{"compound": "Pb3Ba", "space_group": "R-3m", "method": "DFT (PBE)", "DOS near E_F (about ±0.4 eV) [states/eV per atom]": 0.481}
{"compound": "Ag3Zn", "space_group": "Cmmm", "method": "DFT (PBE)", "DOS near E_F (about ±0.4 eV) [states/eV per atom]": 0.258}
{"compound": "W3NbS4Se4", "space_group": "R3m", "method": "PBE+D3(BJ)", "remark": "doubtful", "DOS near E_F (about ±0.4 eV) [states/eV per atom]": 0.265}
{"compound": "Ni4Pd2PtMn", "space_group": "P4mm", "system": "iridium-on-platinum substitution, substituted fraction x = 1/4", "method": "r2SCAN meta-GGA", "DOS near E_F (about ±0.4 eV) [states/eV per atom]": 0.906, "spin polarisation near the Fermi level [%]": -55.66, "total magnetization of the cell [Bohr magnetons]": 33.33, "largest single-site spin moment (m_max) [Bohr magnetons]": 3.835}